Q: What does r2SCAN+rVV10 give for a single Ti adatom at a B step (with a triangular microfacet) of Pd(111) (remark: this method missed its lab check on barriers; the adatom is metastable, as it's lower once it enters or rearranges the surface; the slab's magnetism may be an artefact)?
A: The terrace migration energy for hopping, upper terrace is 0.103 eV, the diffusion barrier for hopping along the lower step edge is 0.301 eV, the downhill hopping barrier across the step, from the upper edge is 1.205 eV, the ΔE_ES for the hopping mechanism, E_TS(descent) − E_TS(terrace) is 1.102 eV, the exchange barrier for interlayer transport down the step, measured from the upper-edge site is 0.140 eV and the saddle-point energy for step descent by exchange relative to the terrace-diffusion saddle point is 0.037 eV.